ZrCoBi(100)/BaCeO3(010) heterointerface | r2SCAN+rVV10 with HSE06 band edges | VBO (ZrCoBi − BaCeO3) 2.09 eV | CBO (ZrCoBi − BaCeO3) -0.516 eV